{"formula": "Hf2GeSiO8", "sg": "I-4", "case": "In substituting for Hf (site 1 of 2), 1 in 4", "xc": "DFT (PBE)", "net spin moment of the cell [μB]": 1, "largest spin moment on one atom [μB]": 0.060}
{"formula": "chalcopyrite CuInSe2", "sg": "I-42d", "case": "(110) surface, 4.1 Å film", "xc": "WC", "electron affinity [eV]": 3.78, "experiment": "CuInSe2 (chalcopyrite, I-42d): electron affinity = 4.6 eV (p-type)"}
{"formula": "Sc₂PBr₃", "sg": "#123", "xc": "DFT (PBE)", "density of states within about 0.4 eV of the Fermi level [states/eV per atom]": 0.337, "shear modulus (Hill average) [GPa]": 32.03, "Young's modulus (Hill average) [GPa]": 80.34, "elastic constant C11 [GPa]": 120.8, "elastic constant C12 [GPa]": 25.49, "elastic constant C13 [GPa]": 10.24}
{"formula": "naquite (FeSi)", "case": "(001) facet, t_film = 4.5 Å", "xc": "rev-vdW-DF2", "remark": "doubtful", "ionization energy [eV]": 4.87}
{"formula": "C", "case": "B substituting for C in a sheet, under +3.2% of biaxial strain in its plane, 1 in 32", "xc": "SevenNet-l3i5 (machine-learned potential)", "substitution energy [eV]": 0.00}
{"formula": "GdLi", "sg": "Pm-3m", "case": "(110) surface, 5.2 Å film", "xc": "r²SCAN+D4", "remark": "doubtful", "density of states within about 0.2 eV of the Fermi level [states/eV per atom]": 0.864, "spin polarisation near the Fermi level [%]": 43.81}
{"formula": "Al₉NbTa₂", "sg": "#12", "case": "Nᵢ⁰, 36-atom supercell", "xc": "DFT-LDA", "density of states within about 0.4 eV of the Fermi level [states/eV per atom]": 0.216}
{"formula": "As₂Se₃", "sg": "#12", "xc": "PBE+D3(BJ)", "energy of formation [eV/atom]": -0.13, "experiment": "As2Se3 (phase not stated): formation enthalpy = -103 kJ/mol (single crystal, 298.15 K, uncertainty 21 kJ/mol, direct synthesis calorimetry)"}
{"formula": "(112̄0)-oriented WHfN₂ surface", "sg": "#187", "case": "t_film = 4.4 Å", "xc": "DFT (PBE)", "surface energy [J/m2]": 2.48}
{"formula": "Ge₂As₂Te₅", "sg": "#164", "case": "V_Te⁰ (next to 3 As), 36-atom supercell", "xc": "rVV10", "remark": "doubtful: the moment doesn't fit the electron count, so bands are partly filled on this k-mesh", "net spin moment of the cell [μB]": 1.556, "largest spin moment on one atom [μB]": 0.158}
{"formula": "Zn₃CdMg₂Se₆", "sg": "#156", "case": "V_Zn⁰ (site 1 of 3), 36-atom supercell, elemental reference states", "xc": "DFT (PBE)", "remark": "doubtful: it includes the strain energy of another functional's geometry", "defect formation energy [eV]": 3.22}
{"formula": "Co2NiSi6", "sg": "P-3m1", "case": "neutral Co interstitial, 36-atom cell, from the pure elements", "xc": "SevenNet-l3i5 (machine-learned potential)", "defect formation energy [eV]": 0.31}